DFT results

## protonolysis reaction SnCl4 + (CH3)2NNH2 → Sn(CH3N(CH3)NH)Cl3 + HCl in the gas phase
ωB97X-D3(BJ) results
length of the newly formed Sn–N bond in the first product: 1.98 Å
MBO(Sn–N) for the new bond in the first product: 1.04
Sn Hirshfeld charge (first product): 0.59 e
H-Cl bond length in the second product (bond formed by the reaction): 1.28 Å
H–Cl Mayer bond order in the second product (new bond): 0.99

## transition state of the gas-phase ligand exchange Sn(N(CH3)2)4 + BH3 → SnH(N(CH3)2)3 + BH2N(CH3)2, singlet pathway
ωB97X-D3(BJ) results
length of the Sn-N bond being cleaved: 2.60 Å
Mayer bond order of the breaking Sn–N bond: 0.15
length of the B-H bond being cleaved: 1.57 Å
Mayer bond order of the breaking B–H bond: 0.36
length of the forming Sn–H bond: 1.78 Å
MBO(Sn···H) for the bond being formed: 0.58